Simulation summary

We ran r2SCAN meta-GGA on scandium palladium gallium germanide (Sc3PdGa3Ge2) in P-62m and found that its size of the Pd NMR quadrupolar coupling C_Q is 3.39 MHz, its Pd NQR frequency ν_NQR (highest line) is 1.02 MHz, its zz component of the Ga electric-field-gradient tensor in its principal axis system is -6.09 ×10²¹ V/m², its Ga-site field-gradient asymmetry parameter is 0.14, its size of the Ga NMR quadrupolar coupling C_Q is 25.2 MHz and its Ga NQR frequency ν_NQR (highest line) is 12.6 MHz. We ran r2SCAN meta-GGA on intermetallic YNi4Al8 in I4/mmm and found that its absorptive part of the interband relative permittivity at 0.5 eV is 59, its absorptive part of the interband relative permittivity at 0.75 eV is 45, its absorptive part of the interband relative permittivity at 1 eV is 38, its absorptive part of the interband relative permittivity at 1.25 eV is 32, its absorptive part of the interband relative permittivity at 1.5 eV is 22 and its absorptive part of the interband relative permittivity at 2 eV is 16. We ran r2SCAN meta-GGA on NaRuO3 in R-3 and found that its volume per atom is 12.3 Å3/atom. We ran r2SCAN+U+rVV10 on V3SCl7 in Cm and found that its Curie-Weiss temperature θ_CW is 18 K. We ran r2SCAN meta-GGA on intermetallic CaPt in P63/mmc and found that its product of resistivity and electron mean free path along the least favourable axis is 36.0 ×10⁻¹⁶ Ω m². We ran r2SCAN+rVV10 on titanium niobium telluride (TiNb2Te6) in C2/m and found that its bare plasma frequency ω_pl is 2.49 eV, its root mean square (RMS) electron velocity on the Fermi surface is 3.57 ×10⁵ m/s, its product of resistivity and mean free path is 30.8 ×10⁻¹⁶ Ω m², its lowest plasma frequency ω_p is 1.32 eV, its ω_p,max is 2.93 eV and its best-axis ρλ is 22.3 ×10⁻¹⁶ Ω m². When intermetallic LaCu2Zn2 in I4/mmm is calculated with r2SCAN meta-GGA, the volume per atom is 18.1 Å3/atom. When NaCu2PaCl8 in P-1 is calculated with r2SCAN+rVV10 shifted to the HSE06 gap, the principal refractive index at 589 nm (axis inclined 45° to c) is 0.72, the real part of the refractive index at 589 nm with the electric field 36° off the b axis is 1.88 and the n (λ = 589 nm, E at 49° to a) is 1.89. When Th3GeSe2 in Immm is calculated with r2SCAN+rVV10, the first-neighbor distance r(Th–Ge) is 2.95 Å and the first-neighbor distance r(Th–Se) is 2.98 Å. We ran r2SCAN+rVV10 on C12H14O5S in P-1 and found that its zz component of the S electric-field-gradient tensor in its principal axis system is 7.41 ×10²¹ V/m², its S-site field-gradient asymmetry parameter is 0.21, its size of the S NMR quadrupolar coupling C_Q is 12.4 MHz and its S NQR frequency ν_NQR (highest line) is 6.27 MHz. When MgSe2O7 in P-1 is calculated with r2SCAN meta-GGA, the electron effective mass m* along a direction tilted 15° from the reciprocal axis b* is 0.59 m0, the m_e* at 13° from [10−1] is 0.77 m0 and the m_e* at 19° from [1−11] is 0.84 m0. When intermetallic ScMg2Pd2Zn2 in C2/m is calculated with r2SCAN meta-GGA, the size of the Mg NMR quadrupolar coupling C_Q is 0.307 MHz, the Mg NQR frequency ν_NQR (highest line) is 0.088 MHz, the zz component of the Pd electric-field-gradient tensor in its principal axis system is -4.81 ×10²¹ V/m², the Pd-site field-gradient asymmetry parameter is 0.02, the size of the Pd NMR quadrupolar coupling C_Q is 76.8 MHz and the Pd NQR frequency ν_NQR (highest line) is 23.0 MHz. We ran r2SCAN+rVV10 on Ba13Sn8Si6As22 in I-42m and found that its mean atoms-in-molecules (AIM) basin volume for Ba is 28.6 Å^3, its mean atoms-in-molecules (AIM) basin volume for Sn is 30.9 Å^3, its mean atoms-in-molecules (AIM) basin volume for Si is 12.7 Å^3 and its mean atoms-in-molecules (AIM) basin volume for As is 33.3 Å^3. When Cu3SeS in Ama2 is calculated with r2SCAN meta-GGA, the product of resistivity and electron mean free path along the least favourable axis is 94.4 ×10⁻¹⁶ Ω m². We ran HSE06 hybrid DFT on lithium thallium manganese iodide (LiTl2MnI6) in P-1 and found that its calculated E_g^dir is 0.19 eV. We ran r2SCAN meta-GGA on cesium potassium fluoride (Cs5KF6) in C2/m and found that its first-neighbor distance r(K–F) is 2.77 Å and its first-neighbor distance r(Cs–F) is 2.94 Å. When CuScSnTe3 in P21/m is calculated with r2SCAN+rVV10, the number of electrons in occupied 5p states per Sn atom is 1.8, the number of electrons in occupied 5s states per Te atom is 1.8, the DOS-weighted average of E − E_VBM over occupied Te 5s states is -11.40 eV, the number of electrons in occupied 5p states per Te atom is 4.6 and the DOS-weighted average of E − E_VBM over occupied Te 5p states is -2.86 eV. We ran r2SCAN meta-GGA on copper platinum oxide (CuPtO2) in Pmna and found that its electron band mass is 1.50 m0. When intermetallic Pt5Zn4Al in P4/mmm is calculated with r2SCAN meta-GGA, the absorptive part of the interband relative permittivity at 3 eV is 11 and the absorptive part of the interband relative permittivity at 5 eV is 6.6. When LaMgCuSi2 in I-4m2 is calculated with r2SCAN meta-GGA, the bulk elastic modulus is 86 GPa. We ran r2SCAN meta-GGA on hafnium chromium silicide (Hf6CrSi2) in P-62m and found that its bare plasma frequency ω_pl is 1.81 eV, its root mean square (RMS) electron velocity on the Fermi surface is 1.80 ×10⁵ m/s, its product of resistivity and mean free path is 29.3 ×10⁻¹⁶ Ω m², its lowest plasma frequency ω_p is 1.57 eV, its ω_p,max is 2.22 eV and its best-axis ρλ is 21.1 ×10⁻¹⁶ Ω m². When intermetallic LiZrNiGa in F-43m is calculated with r2SCAN meta-GGA, the electron density-of-states effective mass is 5.0 m0, the conduction band effective density of states N_c at 300 K is 2.8e+20 cm^-3, the CB1–CB2 separation is 1.42 eV, the m_h is 1.1 m0, the hole DOS mass m_dh is 7.4 m0 and the hole effective density of states (Nv) at 300 K is 5.1e+20 cm^-3. We ran r2SCAN+rVV10 on Ba5OS4 in I4 and found that its formation energy from the elements is -2.46 eV atom⁻¹. When lithium europium iron nitride (LiEu2Fe2N3) in C2/c is calculated with r2SCAN meta-GGA, the mean atoms-in-molecules (AIM) basin volume for Li is 3.3 Å^3, the mean atoms-in-molecules (AIM) basin volume for Eu is 18.9 Å^3, the mean atoms-in-molecules (AIM) basin volume for Fe is 14.9 Å^3 and the mean atoms-in-molecules (AIM) basin volume for N is 14.4 Å^3.